* non-crystalline Ga-Zn oxide of metal composition Ga:Zn = 1:5, Zn atom (bonded to 4 O at 1.94 to 2.10 Å), defect-free, quenched sample 7: r²SCAN (remark: such values missed their lab check; a learned potential made the glass; the sign means little, as η is near 1) C_Q(⁶⁷Zn) 25.7 MHz, EFG tensor asymmetry 0.98
* amorphous In-Zn oxide (In:Zn = 1:2), Zn atom (bonded to 5 O at 1.99 to 2.15 Å), defect-free, quenched sample 5: HSE06 on r²SCAN geometries (remark: such values missed their lab check; a learned potential made the glass) C_Q(⁶⁷Zn) -6.4 MHz
* amorphous InGaZnO_x (In/Ga/Zn molar ratio 1/3/6), Zn atom (bonded to 4 O at 1.87 to 2.14 Å), defect-free, quenched sample 7: r²SCAN (remark: such values missed their lab check; a learned potential made the glass) C_Q(⁶⁷Zn) -30.1 MHz, EFG tensor asymmetry 0.87
* non-crystalline Ga-Zn oxide of metal composition Ga:Zn = 1:2, Zn atom (bonded to 4 O at 1.93 to 2.05 Å), defect-free, quenched sample 3: r²SCAN (remark: such values missed their lab check; a learned potential made the glass) C_Q(⁶⁷Zn) 39.9 MHz, EFG tensor asymmetry 0.43